Cs2UI2Br4 in I4/mmm; rMS-RPBEl (remark: doubtful: it includes the strain energy of another functional's geometry); energy of mixing from Cs2UBr6 and Cs2UI6 in the Fm-3m structure -26.61 meV/atom